First-principles data

Sn₂Ge₄TeSe₅ (P1) was studied in r²SCAN (remark: doubtful: it includes the strain energy of another functional's geometry), where its ΔE_mix vs. Cm SnGe₂Te₃ and Cm SnGe₂Se₃ equals 2.648 meV/atom.